Computed values

With ωB97M-V//r²SCAN+rVV10, we obtain for XeF2 adsorbed on silicon (100)-(2×1) terminated with one F per dimer atom (coverage 0.85 per nm², reacted: split into Xe (unbound) and 2 × F (on Si), 2 Xe-F bonds opened) (remark: not checked against measurements; other products may be lower) an E_ads for reactive adsorption from the gas phase (negative if exothermic) of -7.64 eV.